Computed values

compound; theory; remark; result
CH3C(N)NC* fragmentation step giving CH3CN* + CN* on an Ir(111) slab; rev-vdW-DF2; this method missed its lab check; Ea from the adsorbed reactant 0.96 eV
gas-phase dissociative ionization e⁻ + RuCp(SiH3)(CO) → RuCp(CO)⁺ + SiH3 + 2 e⁻; PBE0-D3(BJ)//ωB97X-D3(BJ); not checked against measurements; reaction threshold energy from thermochemistry at 0 K 9.90 eV